Formula  System  Functional  Remark  pre-reaction adsorption energy (negative = favorable) [eV]  ΔE_rxn from isolated reactants to product [eV]
(101) surface of α-cristobalite SiO2 with 4.9 fluorine atoms per square nanometer  etch step (*O)2SiF2 + CF3(g) → (*O)SiF2(CF3) + *O• (CF3• breaking the Si-O back bond, from the Si side; once the site has reacted with 1 HF), A_cell = 1.63 nm²  HSE06-D3(BJ)//r²SCAN+rVV10  not checked against measurements  -0.14  2.27